First-principles data

According to DD-r2SCANH, AlPSSe3 (P1, no. 1) has a calculated widest gap near the Fermi level of 3.095 eV and a calculated gap between filled and empty levels of 3.095 eV.
According to HSE06 hybrid DFT, a (010)-cut slab of Ge9C (~8 Å thick) (remark: doubtful: this k-mesh is coarse for a metal) has an electron affinity of 4.43 eV.
At the DFT (PBEsol) level, the (10-10) surface of La3Rh2NiSn3 (P-62m) (12.9 Å film) shows a density of states within about 0.2 eV of the Fermi level of 0.580 states/eV per atom.
At the HISS+SOC level, SrRhO6I (P312, no. 149) (remark: doubtful) shows a hole mass (harmonic mean over directions) of 4.249 m_e.
At the r2SCAN meta-GGA level, a neutral missing Mo atom in Mo2RhPt intermetallic (P4/mmm, no. 123) (32-atom cell, chemical potentials of the pure elements) shows a defect formation energy of 2.16 eV.
According to vdW-DF, a substitutional Si impurity at the P site (site 1 of 2) in ordered AlP0.4As0.4Sb0.2 (R3m, no. 160) (1/8 substitution) (remark: doubtful: the moment doesn't fit the electron count, so bands are partly filled on this k-mesh) has a calculated widest gap near the Fermi level of 0.675 eV and a calculated gap between filled and empty levels of 0.000 eV.
At the r2SCAN meta-GGA level, a substitutional Bi impurity at the Si site in copper(II) metasilicate (Pmma, no. 51) (1/6 substitution) (remark: not the ground state) shows a net spin moment of the cell of 5 μB and a largest spin moment on one atom of 0.718 μB.
According to r2SCAN meta-GGA, a neutral Sb-on-Se antisite in AgCu2SbSe4 (I-42m) (32-atom cell) has a mean outward shift of the defect site's first shell of neighbours of 0.145 Å and a largest shift of a host atom of 0.955 Å.